DFT results

[r²SCAN] Sc4RuIr2 in R-3m, 99Ru Mössbauer spectrum: δIS (Ru, rel. to Ru metal) = -0.20 mm/s, Mössbauer quadrupole coupling of ruthenium = 0.07 mm/s, zz component of the Ru electric-field-gradient tensor in its principal axis system = 0.96 ×10²¹ V/m², EFG asymmetry parameter η at the Ru site = 0.00
[r²SCAN] Cu3RuS4 in I-42m, 99Ru Mössbauer spectrum: δIS (Ru, rel. to Ru metal) = -0.18 mm/s, Mössbauer quadrupole coupling of ruthenium = -0.16 mm/s, zz component of the Ru electric-field-gradient tensor in its principal axis system = -2.07 ×10²¹ V/m², EFG asymmetry parameter η at the Ru site = 0.00
[r2SCAN+rVV10] (O2)RuF5 in Immm, #71, 99Ru Mössbauer spectroscopy: δIS (Ru, rel. to Ru metal) = -0.12 mm/s, Mössbauer quadrupole coupling of ruthenium = 1.78 mm/s, zz component of the Ru electric-field-gradient tensor in its principal axis system = 23.0 ×10²¹ V/m², EFG asymmetry parameter η at the Ru site = 0.01
[r²SCAN] CaRuGe3 in I4mm, #107, 99Ru Mössbauer spectroscopy: δIS (Ru, rel. to Ru metal) = -0.28 mm/s, Mössbauer quadrupole coupling of ruthenium = 0.19 mm/s, zz component of the Ru electric-field-gradient tensor in its principal axis system = 2.49 ×10²¹ V/m², EFG asymmetry parameter η at the Ru site = 0.00
[r²SCAN] Sc4Ru2GaSn in R-3m, #166, 99Ru Mössbauer spectroscopy: δIS (Ru, rel. to Ru metal) = -0.08 mm/s, Mössbauer quadrupole coupling of ruthenium = -0.02 mm/s, zz component of the Ru electric-field-gradient tensor in its principal axis system = -0.28 ×10²¹ V/m², EFG asymmetry parameter η at the Ru site = 0.00
[r²SCAN] Ba3BiRu2O9 in P-3m1, #164, 99Ru Mössbauer spectroscopy: δIS (Ru, rel. to Ru metal) = -0.20 mm/s, Mössbauer quadrupole coupling of ruthenium = -0.04 mm/s
[r²SCAN] Ru2AlGe in P4/mmm, #123, 99Ru Mössbauer spectroscopy: δIS (Ru, rel. to Ru metal) = -0.53 mm/s, Mössbauer quadrupole coupling of ruthenium = -0.08 mm/s, zz component of the Ru electric-field-gradient tensor in its principal axis system = -1.07 ×10²¹ V/m², EFG asymmetry parameter η at the Ru site = 0.00
[r²SCAN] Sr2CuRuO6 in I4/m, #87, 99Ru Mössbauer spectroscopy: δIS (Ru, rel. to Ru metal) = 0.25 mm/s, Mössbauer quadrupole coupling of ruthenium = -0.38 mm/s, zz component of the Ru electric-field-gradient tensor in its principal axis system = -4.96 ×10²¹ V/m², EFG asymmetry parameter η at the Ru site = 0.00
[r2SCAN+rVV10] RuSb4 in C2/c, #15, 99Ru Mössbauer spectroscopy: δIS (Ru, rel. to Ru metal) = -0.52 mm/s, Mössbauer quadrupole coupling of ruthenium = 0.24 mm/s, zz component of the Ru electric-field-gradient tensor in its principal axis system = 3.04 ×10²¹ V/m², EFG asymmetry parameter η at the Ru site = 0.10
[r²SCAN] La5Ru2Ge in I4/mcm, #140, 99Ru Mössbauer spectroscopy: δIS (Ru, rel. to Ru metal) = 0.19 mm/s, Mössbauer quadrupole coupling of ruthenium = -0.37 mm/s, zz component of the Ru electric-field-gradient tensor in its principal axis system = -4.78 ×10²¹ V/m², EFG asymmetry parameter η at the Ru site = 0.23
[r²SCAN] Zr2Ta2Ru in I4/mmm, #139, 99Ru Mössbauer spectroscopy: δIS (Ru, rel. to Ru metal) = -0.07 mm/s, Mössbauer quadrupole coupling of ruthenium = -0.37 mm/s, zz component of the Ru electric-field-gradient tensor in its principal axis system = -4.81 ×10²¹ V/m², EFG asymmetry parameter η at the Ru site = 0.00
[r²SCAN] CoRu2B2 in P4/mbm, #127, 99Ru Mössbauer spectroscopy: δIS (Ru, rel. to Ru metal) = -0.29 mm/s, Mössbauer quadrupole coupling of ruthenium = -0.29 mm/s, zz component of the Ru electric-field-gradient tensor in its principal axis system = -3.76 ×10²¹ V/m², EFG asymmetry parameter η at the Ru site = 0.28
[r²SCAN] MgRu4Sn6 in I-42m, #121, 99Ru Mössbauer spectroscopy: δIS (Ru, rel. to Ru metal) = -0.51 mm/s, Mössbauer quadrupole coupling of ruthenium = 0.62 mm/s, zz component of the Ru electric-field-gradient tensor in its principal axis system = 8.04 ×10²¹ V/m², EFG asymmetry parameter η at the Ru site = 0.64
[r²SCAN] Nb6RuZn in I4/mmm, 99Ru Mössbauer spectrum: δIS (Ru, rel. to Ru metal) = 0.12 mm/s, Mössbauer quadrupole coupling of ruthenium = -0.31 mm/s, zz component of the Ru electric-field-gradient tensor in its principal axis system = -4.01 ×10²¹ V/m², EFG asymmetry parameter η at the Ru site = 0.00
[r²SCAN] NiRu2 in C2/c, #15, 99Ru Mössbauer spectroscopy: δIS (Ru, rel. to Ru metal) = 0.04 mm/s, Mössbauer quadrupole coupling of ruthenium = -0.24 mm/s, zz component of the Ru electric-field-gradient tensor in its principal axis system = -3.05 ×10²¹ V/m², EFG asymmetry parameter η at the Ru site = 0.43
[r²SCAN] Nb12RuIn3 in Pmmm, #47, 99Ru Mössbauer spectroscopy: δIS (Ru, rel. to Ru metal) = 0.14 mm/s, Mössbauer quadrupole coupling of ruthenium = -0.09 mm/s, zz component of the Ru electric-field-gradient tensor in its principal axis system = -1.13 ×10²¹ V/m², EFG asymmetry parameter η at the Ru site = 0.76
[r²SCAN] ZrTiRu in Imma, 99Ru Mössbauer spectrum: δIS (Ru, rel. to Ru metal) = 0.19 mm/s, Mössbauer quadrupole coupling of ruthenium = -0.78 mm/s, zz component of the Ru electric-field-gradient tensor in its principal axis system = -10.0 ×10²¹ V/m², EFG asymmetry parameter η at the Ru site = 0.20
[r²SCAN] LaRuPd2Ga4 in R-3m, #166, 99Ru Mössbauer spectroscopy: δIS (Ru, rel. to Ru metal) = -0.61 mm/s, Mössbauer quadrupole coupling of ruthenium = -0.05 mm/s, zz component of the Ru electric-field-gradient tensor in its principal axis system = -0.67 ×10²¹ V/m², EFG asymmetry parameter η at the Ru site = 0.00
[r²SCAN] La3RuPd in P-1, 99Ru Mössbauer spectrum: δIS (Ru, rel. to Ru metal) = 0.18 mm/s, Mössbauer quadrupole coupling of ruthenium = -1.46 mm/s, zz component of the Ru electric-field-gradient tensor in its principal axis system = -18.9 ×10²¹ V/m², EFG asymmetry parameter η at the Ru site = 0.25
[r²SCAN] TlRu(SO4)2 in C2/m, #12, 99Ru Mössbauer spectroscopy: δIS (Ru, rel. to Ru metal) = -0.72 mm/s, Mössbauer quadrupole coupling of ruthenium = -1.27 mm/s, zz component of the Ru electric-field-gradient tensor in its principal axis system = -16.4 ×10²¹ V/m², EFG asymmetry parameter η at the Ru site = 0.64
[r²SCAN] Y6Mg23Ru in Fm-3m, #225, 99Ru Mössbauer spectroscopy: δIS (Ru, rel. to Ru metal) = 0.48 mm/s, Mössbauer quadrupole coupling of ruthenium = 0.00 mm/s
[r²SCAN] KRuIrO6 in P312, 99Ru Mössbauer spectrum: δIS (Ru, rel. to Ru metal) = 0.08 mm/s, Mössbauer quadrupole coupling of ruthenium = 0.52 mm/s, zz component of the Ru electric-field-gradient tensor in its principal axis system = 6.68 ×10²¹ V/m², EFG asymmetry parameter η at the Ru site = 0.00
[r²SCAN] LaMnRuAs2 in I-4m2, #119, 99Ru Mössbauer spectroscopy: δIS (Ru, rel. to Ru metal) = -0.52 mm/s, Mössbauer quadrupole coupling of ruthenium = 0.39 mm/s, zz component of the Ru electric-field-gradient tensor in its principal axis system = 5.00 ×10²¹ V/m², EFG asymmetry parameter η at the Ru site = 0.10
[r²SCAN] Sc4RuPt3 in P4/mmm, #123, 99Ru Mössbauer spectroscopy: δIS (Ru, rel. to Ru metal) = -0.12 mm/s, Mössbauer quadrupole coupling of ruthenium = 0.37 mm/s, zz component of the Ru electric-field-gradient tensor in its principal axis system = 4.77 ×10²¹ V/m², EFG asymmetry parameter η at the Ru site = 0.00